compound & space group & theory & lightness in the CIE L*a*b* color space & a* coordinate in CIELAB color space & b* value & CIE 1976 a,b chroma \\
\hline
Mg$_{3}$PtBi & #11 & r2SCAN meta-GGA & 79 & -2 & -2 & 3 \\
Y$_{3}$BiSb$_{2}$ & #71 & r²SCAN+rVV10 & 69 & 0.00 & 1 & 1 \\